First-principles data

crystal; space group; case; functional; remark; result
β-Si3N4(0001) with 6.0 OH and 6.0 NH per nm²; -; etch step (*N)2(*NH)Si(OH) + HF(g) → (*N)2(*NH)SiF + H2O(g) (HF replacing OH, with a neighbouring group of the surface as the proton's relay), 1.50 nm² cell; r2SCAN+rVV10; "this method missed its lab check on barriers; a higher saddle may lie on the way; the saddle covers only a later part of the step; the surface is metastable, as it has a lower form"; "activation barrier relative to the adsorbed reactants 1.80 eV; TS energy relative to isolated reactants 1.21 eV"
α-cristobalite SiO2(101) surface with 4.9 NH2/nm²; -; "band of the Si-N stretch of NH2 bonded to Hf and Si (mixed with the motion of the slab's own bonds; one mode per cell) at the reacting site after the step N-H* + Hf(NEtMe)4 → N-Hf(NEtMe)3* + HNEtMe, cell area 1.6 nm²"; r2SCAN+rVV10; "not checked against measurements; one of several forms of this termination; the product may have lower forms; less sure, as it couples to atoms that were held"; infrared band strength per cell for out-of-plane polarisation 75 km/mol
B-doped SiGe (F-43m, 6.25% of Ge sites substituted, 1.5×10²¹ cm⁻³); -; ordered alloy, neutral dopants in a periodic supercell, undoped r2SCAN lattice parameters, without SOC; TASK on r2SCAN geometries; the same calculation in HSE06 missed its lab check; computed Δ(EC − EV) on doping for the host-like band edges -0.053 eV
molybdenum; Im-3m; substitutional Si on the Mo site at the maximum of the generalized stacking fault energy (GSFE) curve for 1/2[11-1] slip on the (112) plane; RPBE on r2SCAN geometries; not checked against measurements; segregation energy at the site closest to the fault plane (negative = bound) -0.733 eV